(2×2)-O/Ru(0001) (0.25 ML, hcp hollow), F atom (bonded to Si; one of 2 alike) of intact adsorbed SiF2, adsorbed at an areal density of 0.99/nm² by r2SCAN+rVV10 (remark: a bond of the surface opens) -> interatomic distance between bonded F and Si atoms 1.59 Å, height relative to the topmost heavy atom of the surface before adsorption 1.9 Å